{"formula": "Co3Cu2", "sg": "Immm", "case": "(001) slab, slab thickness = 18.2 Å", "xc": "DFT (LDA)", "calculated band gap [eV]": 0.00}